Computed values

According to ωB97M-V//ωB97X-D3(BJ), the gas-phase ligand exchange SiH2ClCH3 + SiH4 → SiH3Cl + SiH3CH3 (remark: not checked against measurements) has an activation enthalpy at 298 K (from separated reactants, singlet path) of 267.2 kJ/mol.
According to HISS, C on La's site in hexagonal La2O3 [P-3m1] (net spin 2 μB at charge +3 and 1 μB at charge +2) (remark: the same atoms are lower as another defect; the host also self-traps holes; such barriers missed their lab check, and real ones can be far lower) has a classical capture barrier from the configuration-coordinate curves (hole capture at charge +2) of 0.01 eV and a Marcus capture barrier (hole capture at charge +2) of 0.01 eV.
According to r2SCAN+rVV10, the removal of one surface atom as CH4(g) on diamond(111), with one H on each top C atom, after adsorbing 2.3 H per nm² (A = 0.88 nm² per surface cell) (remark: not checked against measurements; a rebuilt layer, which a real surface needn't reach; an upper bound) has a removal energy (at the easiest site found, with any ligands taken from the surface) of 3.41 eV.
According to r2SCAN+rVV10 on r2SCAN geometries, the recoil ejection of AlH from the surface of pristine Al(111) after an uptake of 3.6 H atoms nm⁻² (surface-normal impulse toward the vacuum on all of AlH, linked to the slab by 6 Al–Al bonds, its Al located 1.61 Å below the uppermost atom, 0.83 nm² cell at 0 K) (remark: the same calculation in r2SCAN missed its lab check on differences between elements' cohesive energies) has a frozen-atom removal energy (to take neutral AlH far away with every atom frozen) of 3.34 eV.